DFT results

tantalum aluminum nitride (TaAlN2) (P3m1, #156) was studied in HSE06+D3(BJ)-ATM, where its theoretical band gap equals 0.0 eV.

Within DFT (r2SCAN), Pt3Cu intermetallic (Pm-3m, #221) (at the lattice parameters of Au3Cu) is found to have a resistivity at 300 K of 15 μΩ cm.